Simulation summary

Q: What does r2SCAN+U give for ZnScCrO4 (space group Imma) (at 300 K)?
A: The lattice component of thermal conductivity (κl) is 24 W/(m K), the lattice thermal conductivity κ_pure of isotopically pure material is 24 W/(m K), the phonon thermal conductivity for a grain size of 100 nm is 10 W/(m K), the lattice component of thermal diffusivity is 8.4 mm²/s, the CV per unit volume is 2.81 MJ/(m³ K) and the heat-capacity-weighted mean anharmonic linewidth relative to frequency (%) is 1.1.